Calculated properties

tetragonal Pb2TiHfO6 (P4mm, tetragonal) / r²SCAN (remark: doubtful) / D_calc: 9.077 g/cc / length of lattice vector c: 8.412 Å / avg. NN distance at the Hf site (6 neighbors): 2.101 Å
hexagonal W2Ru3Pt3 (P-6m2, hexagonal) / GGA-PBEsol / formation energy from the elements: -0.2 eV/atom